First-principles data

Compound & Space group & Method & Bulk modulus [GPa] \\
\hline
Zr3BeP2 & Pnma & r2SCAN+rVV10 & 157 \\
BaPtAu & P-6m2 & r2SCAN & 66 \\
Ca3Ga3Al & C2/m & r2SCAN & 47 \\
NaSi$_{2}$N$_{3}$ & Cmc2$_{1}$ & r2SCAN & 200 \\